Simulation summary

Compound, Space group, System, Functional, Remark, Electron effective mass m* [mₑ], measured
orthorhombic SrPbTi₂O₆, Pmm2, "-2.25% (010) biaxial strain, out-of-plane dimension fixed", PBE, doubtful, 0.61, -
cubic BaSrTi₂O₆, Fm3̄m, (001) plane strained biaxially by +1.5%, GLLB-SC, -, 0.78, -
rhombohedral Zn₇S₄Se₃, R3m, -, mBJ, -, 0.24, -
14H-SiC, -, "uniaxial ε_[11̄00] = +1.6%, ε_⊥ = 0", PBEsol, -, 0.44, unstrained SiC (phase not stated): electron mass 0.6 m_e
rhombohedral B₅P₃As₂, R3m, -, PBEsol, -, 0.30, -
tetragonal SnSiO₄, P4̄2₁m, "+1.5% (001) biaxial strain, out-of-plane dimension fixed", PBE, -, 0.25, -
triclinic Si₂As₃PO₁₄, P1, (001) plane strained biaxially by +2%, GLLB-SC, -, 0.54, -
Sc5InN6, Cmmm, +0.75% biaxial strain in the (100) plane, PBE, -, 0.28, -
orthorhombic YSc₂In₂N₅, Imm2, -, WC, doubtful, 0.84, -
orthorhombic Ga₃AlSb₂As₂, Pmm2, -, PBEsol, doubtful: the gap is so narrow that the bands may be inverted, 0.02, -
β-InGaO₃, -, (001) plane strained biaxially by +0.8%, LDA, -, 0.20, -
orthorhombic SnPbZr₂O₆, Pmm2, -, LDA, -, 0.36, -
trigonal W₄SSe₇, P3m1, (0001) plane strained biaxially by -1.2%, GFN1-xTB (tight binding), -, 0.60, -
monoclinic SnSi₅N₈, Pm, -, SCAN, -, 0.52, -
orthorhombic Ga₂AlB₃N₆, Amm2, -, PBE+D3(BJ), -, 0.75, -
trigonal ZrSi₂Ge₃, P3m1, -, PBE, doubtful: the gap is so narrow that the bands may be inverted, 0.47, -
Sc2Ge2Te5, P-3m1, -, rev-vdW-DF2, -, 0.50, -
tetragonal Cs₂CuInBr₆, I4/mmm, "+1.5% (110) biaxial strain, out-of-plane dimension fixed", PBE, -, 1.09, -
tetragonal LiH₂N, -, -, r²SCAN+D4, -, 0.56, -
Cd2SeS, P-4m2, -1% uniaxial strain along [100], PBE, -, 0.09, -
tetragonal Al₄PAs₃, I4̄2m, -, mBJ, -, 0.35, -
orthorhombic ScGaAlN₃, Imm2, -, r²SCAN+rVV10, -, 0.51, -
monoclinic ScGa₂AlO₆, Cm, -, PBEsol, -, 0.35, -
cubic GeSiO₄, F4̄3m, -, PBEsol, -, 0.49, -
monoclinic CdZn₃S₃Se, Cm, -, LDA, -, 0.12, -
rhombohedral MgZnGe₂O₆, R3, -, PBE, -, 0.27, -
monoclinic Cd₃ZnTe₄, Cm, (001) plane strained biaxially by +3%, PBEsol, -, 0.06, -
Zn2ZrTiO6, C2/m, -, r2SCAN, -, 1.28, -
monoclinic Si₅GeN₈, Pm, "+3% (001) biaxial strain, out-of-plane dimension fixed", LDA, -, 0.51, -
CaIn2AsP, P63mc, -, LAK, -, 0.25, -
rhombohedral CuBiF₄, R3̄m, -, LAK, -, 0.90, -
orthorhombic AlB₇N₈, Pmm2, -, PBE+D3(BJ), -, 0.64, -